{"formula": "one adsorbed Bi atom on an Rh(111) substrate", "xc": "GGA-PBEsol", "nearest-neighbor Rh distance at the lowest-energy site [Å]": 2.65, "height h at the preferred adsorption site, above the top atom of the clean surface [Å]": 2.17, "Bader charge at the most stable site [e]": 0.48, "abs(m_s) of the adatom from Hirshfeld partitioning, lowest-energy adsorption site [μB]": 0.00, "hcp-hollow energy minus fcc-hollow energy [eV]": 0.002}
{"formula": "a single Co adatom on two layers of pseudomorphic Rh on Ru(0001)", "xc": "GGA-PBEsol", "remark": "the added element's arrangement is assumed", "nearest-neighbor Rh distance at the lowest-energy site [Å]": 2.31, "height h at the preferred adsorption site, above the top atom of the clean surface [Å]": 1.63, "Bader charge at the most stable site [e]": 0.32, "abs(m_s) of the adatom from Hirshfeld partitioning, lowest-energy adsorption site [μB]": 2.13, "hcp-hollow energy minus fcc-hollow energy [eV]": -0.154}